First-principles data

Crystal; Symmetry; Theory; Formation energy referenced to the F-43m phases of ZnN and GaN [meV atom⁻¹]
Zn3GaN4; P-43m; RPA@r2SCAN; -1.167